When the vanadium molybdenum sulfide V₂MoS₆ [P4₂/mnm] is calculated with DFT-PBEsol, the E_form is -0.77 eV/atom. When SiC₃O₈ [C2] is calculated with SevenNet-l3i5 (machine-learned potential), the E_form is -1.29 eV/atom. We ran DFT-PBE on Ru₄GeSi [P6̄m2] and found that its E_form is -0.02 eV/atom. We ran PET-OMat-S (machine-learned potential) on RuPtAgAl [F-43m] and found that its E_form is -0.16 eV/atom. When germanium antimonide (GeSb) [F4̄3m] is calculated with DFT (LDA), the E_form is 0.35 eV/atom. We ran DFT-r2SCAN on Hg3Zn [I4/mmm] (remark: doubtful: it includes the strain energy of another functional's geometry) and found that its E_form is 0.18 eV/atom. When NbTaAl₂Sr₄O₁₂ [I4/mmm] is calculated with MACE-MPA-0 (machine-learned potential), the E_form is -3.11 eV/atom. We ran PET-OMAD-S (machine-learned potential) on B₇N₆P [I4̄m2] and found that its E_form is -1.04 eV/atom. We ran DFT-PBEsol on the nickel copper silicide Ni₃Cu₃Si₂ [Pmm2] and found that its E_form is -0.31 eV/atom. When InCd₂PO₂ [I4/mmm] is calculated with MACE-MPA-0 (machine-learned potential), the E_form is -0.55 eV/atom. When Sn₂S₃Se [Imm2] is calculated with DFT-PBE (remark: doubtful: it includes the strain energy of another functional's geometry), the E_form is -0.36 eV/atom. We ran SevenNet-l3i5 (machine-learned potential) on VPd3 [I4/mmm] and found that its E_form is -0.24 eV/atom. We ran DFT-r2SCAN on the palladium tantalum silicide Pd₈Ta₃Si [P6̄m2] and found that its E_form is -0.28 eV/atom. When TaVH [Cm] is calculated with MACE-MPA-0 (machine-learned potential), the E_form is -0.16 eV/atom. We ran PET-MAD-S 1.6+D3(BJ) (machine-learned potential) on TaNbP2 [Imm2] and found that its E_form is -1.11 eV/atom. When cubic lead(II) zirconate [Pm3̄m] is calculated with DFT-r2SCAN, the E_form is -2.71 eV/atom. When the W-Mo compound WMo₅ [P2/m] is calculated with rSCAN (remark: doubtful: it includes the strain energy of another functional's geometry), the E_form is 0.01 eV/atom. When the zirconium copper silicide ZrCuSi₂ [P4/nmm] is calculated with revTPSS (remark: doubtful: it includes the strain energy of another functional's geometry), the E_form is -0.63 eV/atom. When the calcium aluminum titanium oxide CaAl₂TiO₆ [R32] is calculated with MACE-MPA-0 (machine-learned potential), the E_form is -3.00 eV/atom. We ran DFT-PBE on Ta3NbSi4 [Pmmm] and found that its E_form is -0.09 eV/atom. We ran r²SCAN+D3(BJ) on AlB5N4P2 [Amm2] (remark: doubtful) and found that its E_form is -0.19 eV/atom. We ran DFT-PBEsol on the Pt-Co-Al compound PtCoAl₄ [P4/mmm] and found that its E_form is -0.53 eV/atom. We ran DFT-PBEsol on MgCo6Ge6 [P6/mmm] and found that its E_form is -0.31 eV/atom. We ran PBEsol+D3(BJ) on the cadmium zinc selenide CdZnSe₂ [R3̄m] (remark: doubtful: it includes the strain energy of another functional's geometry) and found that its E_form is -0.38 eV/atom. We ran DFT-r2SCAN on the Ag-Ga compound Ag₂Ga [P6̄2m] and found that its E_form is -0.01 eV/atom. When the calcium aluminum hafnium oxide CaAl₂HfO₆ [Pmma] (Pmma-ordered, unlike-pair fraction 33%) is calculated with SevenNet-0 (machine-learned potential), the E_form is -3.09 eV/atom. When the strontium zirconium tin oxide Sr₂ZrSnO₆ [I4/m] is calculated with RPBE (remark: doubtful: it includes the strain energy of another functional's geometry), the E_form is -2.67 eV/atom. We ran DFT-PBE on the hafnium tungsten oxide HfW₂O₆ [C2] and found that its E_form is -2.16 eV/atom. When Al2B4N5P [P3m1] is calculated with PBEsol+D3 (remark: doubtful: it includes the strain energy of another functional's geometry), the E_form is -0.24 eV/atom. When Sn₂Si₃Ge₅ [I4̄m2] is calculated with vdW-DF, the E_form is 0.09 eV/atom. When the barium tantalum tin oxide Ba₂TaSnO₆ [P4/mmm] is calculated with DFT-PBE, the E_form is -2.54 eV/atom. We ran DFT-r2SCAN on SiSn [P3m1] and found that its E_form is 0.18 eV/atom.